Compound & Space group & System & measured & Functional & Remark & Result \\
\hline
Pd$_{15}$P$_2$ & R$\bar{3}$, no. 148 & r2SCAN-relaxed structure & - & r2SCAN & - & ρλ along the a axis at constant λ 21.8 ×10⁻¹⁶ Ω m²; ρ₀λ product along c (constant mean free path approximation) 23.6 ×10⁻¹⁶ Ω m²; resistivity × mean free path (constant MFP, based on direction-averaged conductivity) 22.3 ×10⁻¹⁶ Ω m² \\
reaction of NbCl$_5$ with HCOOH to form Nb(HCOO)Cl$_4$ and HCl in the gas phase & - & - & - & CCSD(T)//ωB97X-D3(BJ) & the same calculation in ωB97M-V missed its lab check on transition metals' reaction enthalpies & enthalpy of reaction at 298 K -22.7 kJ mol⁻¹ \\
gas-phase reaction [Sn(OiPr)4]2 → 2 Sn(OiPr)4 & - & - & - & r2SCAN-D4//PBE0-D3(BJ) & not checked against measurements & heat of dissociation at 298 K 135.2 kJ mol⁻¹ \\
hydroxyl-covered monoclinic HfO$_2$($\bar{1}$11) with OH densities of 2.3 nm⁻² (terminal) and 2.3 nm⁻² (bridging) & - & C atom (bonded to 3 H and S) of intact adsorbed MeSH, surface concentration Γ = 0.76 nm⁻² & - & r2SCAN on r2SCAN+rVV10 geometries & - & ground-state q$_{Bader}$(C) -0.10 e; Bader charge on C in the core-hole state, including the charge of the hole -1.14 e; number of electrons gained by the adsorbate on core-hole formation from Bader analysis, which overestimates the charge transfer 0.15 \\
underdense amorphous InGaZnO$_4$ of density 5.53 g/cm³ & - & O atom (neighbours In at 2.06 Å (which has 6 O), In at 2.14 Å (5 O), In at 2.16 Å (6 O), In at 2.42 Å (6 O)), melt-quench model no. 4, without defects & - & HSE06 ΔSCF on r2SCAN geometries & not checked against measurements; a learned potential made the glass & oxygen 1s core-level binding energy minus its mean value in the film without defects -0.30 eV \\
FeSi-type RuSi & P213 & interstitial Ni & - & DD-RSH-CAM & an unsure finite-size correction; a lower state may be missing; spin-orbit coupling matters here, and is left out; less sure for a partly filled d or f shell; this method missed its lab check & (0/1+) charge transition level above the VBM 0.17 eV; donor ionization energy (0/1+) 0.30 eV \\
amorphous In$_2$O$_3$ with one O atom replaced by N & - & O site, originally CN = 4 with r(O–In) = 2.15, 2.17, 2.20, 2.33 Å & - & DD-PBE0 & a learned potential made the glass; not checked against measurements, and a related check on crystals missed; a single hole may be bound too weakly; one site in one model & effective correlation energy U_eff 0.12 eV \\
Si(100)-(2×1), with one H on each dimer atom versus methylated amorphous SiO2 (a model of SiOCH), with 2.8 Si-CH3 and 1.4 OH per nm² & - & initial uptake of SiH3(NSi2H6) with no inhibitor, precursor partial pressure 10 Pa & - & transition-state theory on r2SCAN+rVV10 (no better than guessing on published processes) & this method missed its lab check on sticking probabilities; first steps on ideal surfaces, not a film's selectivity; one patch of a glass that a learned potential made; the slab may have a lower form; this approach missed its lab check on selectivity & log10 of the ratio of the uptake rate on H-terminated Si to that on SiOCH at 150 °C -10.4; log10 of the ratio of the uptake rate on H-terminated Si to that on SiOCH at 250 °C -8.4; log10 of the ratio of the uptake rate on H-terminated Si to that on SiOCH at 350 °C -7.0 \\
gas-phase reaction WCl5 + SiF(OSiH3)3 → WCl4F + SiCl(OSiH3)3 & - & second reactant: a molecular model of a fluoride; surface modeled: silica & - & ωB97X-D3(BJ) & - & length of the newly formed W–F bond in the first product 1.82 Å; Mayer bond index for the W-F bond formed in the first product 1.09; Hirshfeld stockholder charge on the first product's tungsten atom 0.61 e; length of the newly formed Si–Cl bond in the second product 2.06 Å; Mayer bond order of the new Si-Cl bond in the second product 1.12; q$_{Hirshfeld}$(Si) at the reaction site in the second product 0.57 e \\
polar orthorhombic HfO$_2$ (space group Pca2_1) with 6.25% of the cations replaced by Y and 6.25% by Nb & - & zero stress, single Hf$_{28}$Y$_2$Nb$_2$O$_{64}$ SQS, lowest-energy unconstrained switching path found, 32 f.u. reversed & - & r2SCAN+rVV10 & - & V‡ per cation site 33.07 Å³; calculated band gap (at the transition state) 3.5 eV \\
Cu (111), bare & - & reaction Ta(NMe2)5 → C10H29N5Ta* + H* (by C-H scission; Ta(NMe2)5 = pentakis(dimethylamido)tantalum), 0.88 nm² surface unit cell & - & optB88-vdW//r2SCAN+rVV10 & r2SCAN+rVV10 missed its lab check on barriers; crowded by its periodic images & barrier height measured from the adsorbed state 0.75 eV; transition-state energy relative to the separated reactants -0.59 eV \\
the Σ3 (11 11 -7)/(-1 -1 17)[1-10] asymmetric tilt grain boundary in fcc Al & - & - & - & r2SCAN & may include another fault beside the boundary; a lower structure may exist & smallest distance between two Al atoms 2.70 Å \\
ligand redistribution NbI$_5$(g) + AlH(CH$_3$)$_2$(g) → NbHI$_4$(g) + Al(CH$_3$)$_2$I(g) & - & - & - & ωB97M-V//ωB97X-D3(BJ) & not checked against measurements & enthalpy of reaction at 298 K -91.5 kJ mol⁻¹; ΔG of reaction at 100 °C and 1 bar -95.6 kJ mol⁻¹; ΔG of reaction at 200 °C and 1 bar -96.9 kJ mol⁻¹; ΔG of reaction at 300 °C and 1 bar -98.3 kJ mol⁻¹; ΔG of reaction at 400 °C and 1 bar -99.6 kJ mol⁻¹ \\
the reaction CH2N* → CH2* + N* on Mo(110) & - & - & - & harmonic transition-state theory on optB88-vdW//rev-vdW-DF2 & the same calculation in rev-vdW-DF2 missed its lab check on barriers & log10(k$_1$/s⁻¹), forward step, T = 200 °C 3.5; log10(k$_1$/s⁻¹), forward step, T = 300 °C 5.2; log10(k$_1$/s⁻¹), forward step, T = 400 °C 6.4; log10 k$_b$ (s⁻¹ per site, unit coverages) at 300 °C -1.3 \\
amorphous multicomponent oxide with In, Ga and Zn cations in a mole ratio of 3:1:2 & - & O vacancy (charge +1; the missing O was bonded to 1 In, 2 Ga and 1 Zn; nearest metals In at 1.8 Å, Ga at 2.1 Å, Zn at 2.1 Å, Ga at 2.2 Å and In at 3.8 Å) & - & HSE06 & not checked against measurements; a learned potential made the glass; it may ionize in a larger cell & relative energy E$_{rel}$ (zero at the mean of the two neighboring charge states, positive for a never-stable form) 0.62 eV \\
MnP-structured PtSi(010) with 1 Cl adatom/cell & - & lateral cell area of 134 Å² & - & r2SCAN + Boltzmann transport & this method missed its lab check on pure metals & complement of the specularity parameter, 1 - p (0 for specular scattering) 0.552; resistivity increase due to surface scattering times film thickness, per surface, for thick films, averaged over the direction of current flow 16.07 μΩ cm nm; one surface's contribution to (ρ − ρ$_0$)d in a thick film with current along [100] 17.21 μΩ cm nm; one surface's contribution to (ρ − ρ$_0$)d in a thick film with current along [001] 14.90 μΩ cm nm; diffuse-scattering cross-section of a single defect 32.8 Å²; increase in ρt over the clean surface, normalized to 1 defect per nm² 9.54 μΩ cm nm \\
Ag & Fm-3m & (775) surface, unreconstructed, vicinal to (111) & Ag (Fm-3m): work function = 4.3 eV (bulk) & LDA on rescaled PBEsol geometries & not checked against measurements & work function 4.8 eV \\
gallium arsenide & F$\bar{4}$3m, no. 216 & PKA on the As sublattice, single 17.2 eV recoil along [0.32 -0.48 1] in a 144-atom cell at 0 K, 4-fold Ga coordination, launched 26° from the vector to a bonded neighbour, initial line of flight passing 1.1 Å from the Ga atom 2.2 Å ahead & - & r2SCAN molecular dynamics & - & primary knock-on atom (PKA) kinetic energy E$_k$ at a simulation time of 6.42 fs 15.92 eV; primary knock-on atom (PKA) kinetic energy E$_k$ at a simulation time of 8.17 fs 15.02 eV; primary knock-on atom (PKA) kinetic energy E$_k$ at a simulation time of 11.87 fs 12.31 eV; primary knock-on atom (PKA) kinetic energy E$_k$ at a simulation time of 18.4 fs 7.05 eV; primary knock-on atom (PKA) kinetic energy E$_k$ at a simulation time of 26.78 fs 5.16 eV; primary knock-on atom (PKA) kinetic energy E$_k$ at a simulation time of 39.86 fs 3.93 eV \\
Si(100)-(2×1), with one Br on each dimer atom & - & etch step (*Si)2(*SiBr)SiBr + HF(g) → (*Si)2(*SiBr)SiF + HBr(g) (HF replacing Br), 1.18 nm² cell & - & transition-state theory on rev-vdW-DF2//r2SCAN+rVV10 & r2SCAN+rVV10 missed its lab check on barriers & log10(r/s⁻¹) for barrier crossing per vacant site from the gas at 1 Torr and 25 °C -9.8; log10(r/s⁻¹) for barrier crossing per vacant site from the gas at 1 Torr and 250 °C -4.4; log10(r/s⁻¹) for barrier crossing per vacant site from the gas at 1 Torr and 600 °C -1.3; log10 of the rate constant in s⁻¹ for reaction from the adsorbed state at 25 °C -2.5 \\
vacant O site in amorphous In–Ga–Zn oxide (In:Ga:Zn = 1:2:1) & - & sample #1, 171 atoms & - & HISS + transition-state theory with r2SCAN prefactors & a learned potential made the glass; not checked against measurements & log10 of the defect diffusion coefficient in cm²/s at 100 °C, with the Fermi level at the CBM and trapping at charge 0 -24.5; log10 of the defect diffusion coefficient in cm²/s at 200 °C, with the Fermi level at the CBM and trapping at charge 0 -19.3; log10 of the defect diffusion coefficient in cm²/s at 300 °C, with the Fermi level at the CBM and trapping at charge 0 -16.0; log10 of the defect diffusion coefficient in cm²/s at 400 °C, with the Fermi level at the CBM and trapping at charge 0 -13.6 \\
Nb$_3$S$_4$ & P6$_3$/m, no. 176 & r2SCAN-relaxed structure & - & HSE06 & - & ρλ along the a axis at constant λ 177 ×10⁻¹⁶ Ω m²; ρ₀λ product along c (constant mean free path approximation) 18.6 ×10⁻¹⁶ Ω m²; resistivity × mean free path (constant MFP, based on direction-averaged conductivity) 46.1 ×10⁻¹⁶ Ω m² \\
H-passivated Ge(100)-2×1 with each dimer atom bonded to one H & - & reaction Ge-H* + SiMe3(NMe2) → Ge-SiMe3* + HNMe2 (SiMe3(NMe2) = (dimethylamino)trimethylsilane), 1.28 nm² surface unit cell, gas-phase pressure of 10 Pa & - & transition-state theory on rev-vdW-DF2//r2SCAN+rVV10 & this method missed its lab check on sticking probabilities & base-10 logarithm of the per-site net rate in s⁻¹ at 150 °C, assuming no competing reactions -8.1; base-10 logarithm of the per-site net rate in s⁻¹ at 250 °C, assuming no competing reactions -6.9; base-10 logarithm of the per-site net rate in s⁻¹ at 350 °C, assuming no competing reactions -6.0; base-10 logarithm of the per-site net rate in s⁻¹ at 450 °C, assuming no competing reactions -5.4 \\
ZrSi2 & Cmcm & C on Si's site, the 4c Si site whose nearest neighbor is Si at 2.60 Å & - & LAK + defect scattering theory & not checked against measurements & isotropic average of the dilute-limit defect resistivity per at.% 38.3 μΩ cm per at.% \\
gaseous WO(NEtMe)2 & - & name: bis(ethylmethylamido)oxotungsten & - & ωB97M-V//ωB97X-D3(BJ) & not checked against measurements & adiabatic ionization potential 6.33 eV \\
Zn-Sn co-doped wurtzite AlN with 25% Zn and 25% Sn on the cation sites & - & fully relaxed, single Al$_{24}$Zn$_{12}$Sn$_{12}$N$_{48}$ SQS & - & r2SCAN+rVV10 & not checked against measurements & a lattice parameter 3.235 Å; c lattice parameter 5.222 Å \\
amorphous multicomponent oxide with In, Ga and Zn cations in a mole ratio of 1:3:6 & - & In atom (bonded to 6 O; 3.93 Å from the defect) at an O vacancy (charge +2; the missing O was bonded to 1 Ga and 3 Zn; nearest metals Zn at 2.1 Å, Ga at 2.3 Å, Zn at 2.5 Å, Zn at 2.6 Å and Zn at 3.1 Å) & - & LAK on r2SCAN geometries & such values missed their lab check, which had only other elements; a learned potential made the glass; includes a lasting rearrangement of the glass & QCC C_Q for In-115 138 MHz \\
cubic dysprosium oxide & - & B interstitial & - & r2SCAN with HSE06 band edges & a lower state may be missing; the host's gap may be too narrow; 4f levels left out & (0/1+) charge transition level above the VBM 4.51 eV; donor ionization energy (0/1+) 0.94 eV; acceptor ionization energy (1-/0) 4.91 eV; (1-/0) charge transition level below the CBM 0.54 eV \\
polar orthorhombic (Pca21) ZrO$_2$ & - & (111)-oriented film, +3% biaxial strain & - & r2SCAN+rVV10 & - & average Bader charge of Zr 2.69 e; average Bader charge of O -1.35 e \\
amorphous multicomponent oxide with In, Ga and Zn cations in a mole ratio of 3:1:1 & - & O atom (bonded to 2 In and 1 Zn; 2.79 Å from the defect) at interstitial H (charge -1; as H on metal; nearest metals Zn at 1.6 Å, Zn at 1.7 Å, In at 2.6 Å, In at 2.7 Å and In at 3.5 Å) & - & LAK on r2SCAN geometries & such values missed their lab check; a learned potential made the glass; usually not the lowest form at this charge; includes a lasting rearrangement of the glass & ¹⁷O quadrupole coupling constant (C_Q) 5.61 MHz \\
gas-phase ion-pair formation e⁻ + IrCp(CO)(CNMe) → IrCp(CO)⁺ + CNMe⁻ (as loosely held pieces) + e⁻ & - & CNMe: methyl isocyanide & - & ωB97M-V//ωB97X-D3(BJ) & not checked against measurements; far from the other functionals & minimum energy thermochemically required for the reaction at 0 K 9.96 eV \\
transition state 2 of the SiH(OH)$_2$-NHSiH$_3$ + OH⁻ reaction in water (Si-N cleavage, silicon nitride cluster model) & - & 3 further explicit waters, etchant at 1 mol/L, associative path; at this point: H transfer & - & ωB97M-V/SMD//B3LYP-D4 & - & Wiberg bond index of the Si–N bond to the leaving group 0.48; IAO charge on the central Si atom 1.58 e; IAO charge on the leaving N -1.05 e \\
TiHF$_3$* → TiF$_3$* + H* on the Al-terminated Al$_3$Ti(110) surface & - & - & - & RPBE//rev-vdW-DF2 & - & forward barrier E$_a$,fwd, referenced to the adsorbed reactant 0.83 eV \\